crystal  symmetry  system  method  remark  result  expt.
TiWN2  P-6m2  +1% biaxial strain in the (0001) plane  r2SCAN  -  mean Fermi velocity 2.615 10⁵ m/s  -
rocksalt CdTe  -  -0.5% biaxial strain in the (001) plane  PBEsol  -  mean Fermi velocity 5.656 10⁵ m/s; energy relative to the unstrained cell 0.569 meV/atom; mean in-plane stress, positive in tension -0.578 GPa  -
BaY2Zr  P-6m2  -  r2SCAN  doubtful  mean Fermi velocity 2.680 10⁵ m/s  -
SnGeN2  P-6m2  -  LDA  doubtful  mean Fermi velocity 4.830 10⁵ m/s  -
L12 FePt3  -  -  PBEsol  not the ground state  mean Fermi velocity 3.146 10⁵ m/s; spin polarisation near the Fermi level -38.38 %; largest spin moment on one atom 3.197 μB; Drude plasma energy (mean over directions) 5.860 eV; resistivity times mean free path, ρλ (mean over directions) 7.492 10⁻¹⁶ Ω m²  ordered moment = 3.3 μB (Cu3Au type, for Fe, 0 K, saturation moment)
NiAg  P-6m2  -  LDA  -  mean Fermi velocity 3.051 10⁵ m/s; largest spin moment on one atom 0.203 μB  -
GdAu2  P6/mmm  at 3 GPa  PBEsol  doubtful  mean Fermi velocity 4.385 10⁵ m/s  -
CdFeOS  R3m  -1.5% uniaxial strain along [0001], other dimensions held  PBEsol  -  mean Fermi velocity 1.893 10⁵ m/s; spin polarisation near the Fermi level -53.21 %; largest spin moment on one atom 3.252 μB; energy relative to the unstrained cell 1.805 meV/atom; uniaxial stress, positive in tension -2.719 GPa  -
hcp Ag  P6_3/mmc  -  PBE  doubtful  mean Fermi velocity 13.52 10⁵ m/s  -
hexagonal close-packed Sn  -  -  WC  doubtful  mean Fermi velocity 12.18 10⁵ m/s  -
InSn3  Fm-3m  +1.6% uniaxial strain along [111]  r2SCAN+rVV10  doubtful  mean Fermi velocity 10.84 10⁵ m/s  -
hcp Cd  P63/mmc  -1% biaxial strain in the (0001) plane  AM05  -  mean Fermi velocity 14.17 10⁵ m/s  -